Computed values

BiSbTe2Se, neutral Se-on-Te antisite (site 1 of 4) in a sheet, 20-atom cell; PBEsol+D3(BJ) (remark: doubtful); ionization potential 5.54 eV
MnPt2Se6 (C2/m), sheet, 1 layer; HSE06; ionization potential 5.67 eV
Ga3AlBAs5 (Cm), (010) surface, 5.8 Å film; HSE06; ionization potential 5.50 eV
Ca<sub>2</sub>MnI<sub>6</sub> (#162), two-dimensional structure, 2-layer stack; LDA; ionization potential 6.00 eV
(001)-oriented ZnO surface (#62), 13.0 Å thin film; HSE06; ionization potential 6.16 eV; vs experiment: ZnO (P63mc): ionisation energy 7.92 eV
Ba2CuP2O8, (001) film, about 13 Å thick, with S for the outermost O; PBEsol; ionization potential 6.43 eV
ordered Mg<sub>0.5</sub>Zn<sub>0.5</sub>O, (001) thin film, around 12 Å thick, {110} surface in the parent cubic setting; r2SCAN+D3(BJ); ionization potential 5.99 eV
(100)-oriented BeZnS<sub>2</sub> surface (#33), 6.2 Å thin film; WC; ionization potential 6.35 eV